r2SCAN+rVV10 gives the reaction Hf(OiPr)4 → C12H27HfO4* + H* (by C-H scission, on the surface's metal atoms; Hf(OiPr)4 = tetraisopropoxohafnium) on clean (100) surface of TiN (1.78 nm² supercell) a transition-state Bader charge of the reacting Ti atom of 1.84 e, a transition-state Bader charge of the reacting C atom of -0.26 e and a transition-state Bader charge of the reacting H atom of -0.22 e.